Calculated properties

r²SCAN+rVV10 run on Zr4GaGe7 (space group C2), Pb at the Ga position, 1 of 4 replaced finished: substitution energy = 1.11 eV
r²SCAN+rVV10 run on ordered Sn0.5Ge0.5O2 (space group Cmmm), Fe at the Ge position, 1 of 8 replaced finished: substitution energy = 1.87 eV
r2SCAN run on Pb3O4 (lead(II,IV) oxide) (space group Pbam), Ru at the Pb position (site 2 of 2), 1 of 12 replaced finished: substitution energy = 2.28 eV
LDA run on Ga5P3Se3 (space group Pm), I at the Se position (3-fold site), 1 of 9 replaced (remark: doubtful: it includes the strain energy of another functional's geometry) finished: substitution energy = 1.17 eV